Calculated properties

Compound & System & Method & Remark & Ru 3d5/2 BE (vs. E$_F$, one-point calibration to experiment) [eV] & Ru 3d5/2 binding energy shift relative to the substrate peak [eV] \\
\hline
Ru(0001) with one hcp-bound O atom per four top-layer Ru atoms (2×2 periodicity) & surface Ru atom (bonded to O and 9 Ru, and to C of the adsorbate; 1.1 Å below the adsorbate-free surface's top heavy atom) beside reacted CF2 (split into CF (on Ru) and F (on Ru)), surface coverage 0.99 nm⁻² & PBEsol ΔSCF on r2SCAN+rVV10 geometries & its lab check passed, but had no case like this; other products may be lower & 280.10 & 0.11 \\